crystal  symmetry  system  functional  a [Å]  cell parameter along the b axis [Å]  lattice constant c [Å]  average bond length at the dopant site (15 nearest neighbors) [Å]  relative variation of the volume per atom [%]
Y-Ag-Zn compound Y5AgZn2  Fmmm  substitutional Lu on the Y site (15-fold site), 1 out of 20  DFT-r2SCAN  10.42  10.42  15.28  3.537  -0.472